| formula | space group | method | G [GPa] | Young's modulus E [GPa] |
|---|---|---|---|---|
| triclinic Ba24MnMo7O48 | P1, #1 | DFT (r2SCAN) | 39 | 103 |
| hexagonal Ta2GeC | P6_3/mmc, #194 | DFT (r2SCAN) | 114 | 293 |
| tetragonal MnNi7 | P4/mmm, #123 | DFT (r2SCAN) | 102 | 261 |
| Ca2CuAg | Amm2 | DFT (r2SCAN) | 18 | 46 |
| triclinic Sr18Co12O35 | P1, #1 | DFT (r2SCAN) | 39 | 104 |
| monoclinic BaPm2F8 | C2/m, #12 | r²SCAN+rVV10 | 30.5 | 81.6 |
| orthorhombic CaAg10Al2 | Fmmm, #69 | DFT (r2SCAN) | 27 | 75 |
| rhombohedral Zr6CO | R32, #155 | DFT (r2SCAN) | 60 | 155 |
| pseudobrookite Sc2TiO5 | - | DFT (r2SCAN) | 70 | 185 |
| monoclinic V2As4O15 | P2_1, #4 | DFT (r2SCAN) | 28 | 67 |
| rhombohedral K3SmBr6 | R3, #146 | r²SCAN+rVV10 | 5 | 12 |
| orthorhombic Nb2BC | Cmcm, #63 | r²SCAN+rVV10 | 173 | 430 |
| rhombohedral Sc5Hf3N8 | R-3m, #166 | DFT (PBEsol) | 184 | 438 |
| hexagonal KGeSb | P6_3mc, #186 | DFT (r2SCAN) | 19 | 47 |
| rhombohedral ZnMnCl4 | R-3m, #166 | r²SCAN+U+rVV10 | 13 | 33 |
| orthorhombic CaSbS2Br | Pnma, #62 | r²SCAN+rVV10 | 16 | 41 |
| TiFe5 | F-43m | DFT (r2SCAN) | 95 | 238 |
| tetragonal Sc4Ga2O | I4/mmm, #139 | r²SCAN+rVV10 | 61 | 151 |
| CuPdAsSe2 | P21/c | DFT (r2SCAN) | 17 | 45 |
| tetragonal MgCN2 | I-42d, #122 | r²SCAN+rVV10 | 15 | 42 |
| LaNiSi2 | Cmcm | DFT (r2SCAN) | 71 | 177 |
| triclinic Cd16Be7RhO24 | P1, #1 | DFT (r2SCAN) | 36 | 99 |
| tetragonal Tb2MgPd2 | P4/mbm, #127 | DFT (r2SCAN) | 27 | 74 |
| tetragonal Ho2HfPt9 | P4/mmm, #123 | DFT (r2SCAN) | 90 | 237 |
| beta-Ag2MoO4 | - | DFT (r2SCAN) | 11 | 32 |
| tetragonal MgTi3N4 | I4/mmm, #139 | DFT (r2SCAN) | 206 | 492 |
| CuMg2InS4 | Pmn21 | DFT (r2SCAN) | 23 | 61 |
| orthorhombic Ca3Pb2O7 | Cmc2_1, #36 | DFT (r2SCAN) | 50 | 132 |
| NiAs-type TiAs | - | DFT (PBEsol) | 71 | 179 |
| tetragonal BaMgPF | P4/nmm, #129 | DFT (r2SCAN) | 31 | 78 |
| orthorhombic Sc5WRu6 | Cmmm, #65 | DFT (r2SCAN) | 85 | 220 |
| tetragonal Rb4HfSe4 | P4_2/nmc, #137 | r²SCAN+rVV10 | 6 | 17 |